Calculated properties

* methylated amorphous SiO2 (a model of SiOCH), with 2.8 Si-CH3 and 1.4 OH per nm², carrying the product of O-H* + Ru(tmm)(CO)3 → O-Ru(CO)3(tmm·H)*, H2 adsorbed, surface cell area 1.45 nm²: transition-state theory on optB88-vdW//r²SCAN+rVV10 (remark: not checked against measurements; one patch of a glass that a learned potential made; the precursor's own reaction is doubtful; the slab may have a lower form) log10(k_des/s⁻¹) for molecular desorption at 150 °C 12.6, log10(k_des/s⁻¹) for molecular desorption at 250 °C 12.6, log10(k_des/s⁻¹) for molecular desorption at 350 °C 12.6, log10(k_des/s⁻¹) for molecular desorption at 450 °C 12.6
* a-Si3N4 surface bearing 4.3 NH2 groups and 4.3 NH groups per nm², HfCl4 adsorbed on a full inhibitor layer of 2,2,6,6-tetramethyl-3,5-heptanedione (enol) (bound by Hthd + NH2* → C11H19O2* + NH3; 1.7 per nm²), surface cell area 1.16 nm²: transition-state theory on HSE06-D3(BJ)//r²SCAN+rVV10 (remark: not checked against measurements; one patch of a glass that a learned potential made; the slab has a lower form; with estimated vibrations) log10(k_des/s⁻¹) for molecular desorption at 150 °C 11.9, log10(k_des/s⁻¹) for molecular desorption at 250 °C 12.8
* clean ruthenium (0001) surface, tricarbonyl(trimethylenemethane)ruthenium adsorbed on a full inhibitor layer of bis(dimethylamino)dimethylsilane (bound by SiMe2(NMe2)2 → SiC6H17N2* + ½ H2; 1.9 per nm²), surface cell area 1.57 nm²: transition-state theory on optB88-vdW//r²SCAN+rVV10 (remark: not checked against measurements; with estimated vibrations) log10(k_des/s⁻¹) for molecular desorption at 150 °C 11.4, log10(k_des/s⁻¹) for molecular desorption at 250 °C 12.6
* clean copper (111) surface, bis(ethylcyclopentadienyl)ruthenium adsorbed on a full inhibitor layer of benzenethiol (bound by PhSH → C6H5S* + ½ H2; 5.4 per nm²), less one molecule per cell,, surface cell area 1.48 nm²: transition-state theory on r²SCAN+rVV10 (remark: not checked against measurements; with estimated vibrations) log10(k_des/s⁻¹) for molecular desorption at 150 °C 12.3